1. diamond (C), interstitial Fe atom, q = +2: PBEsol (remark: from a small supercell, whose images affect the defect strongly) on-site spring constant k_min of iron in the most compliant direction 51.7 eV/Å², middle eigenvalue of the on-site force-constant matrix of Fe 53.3 eV/Å², on-site spring constant k_max of iron in the direction of greatest stiffness 53.3 eV/Å²